r²SCAN predicts that Rh on AlP(001) has an energy per unit interface area of -0.866 J m-2.
r²SCAN gives Lu on InAlP₂(110) an energy per unit interface area of -2.06 J m-2.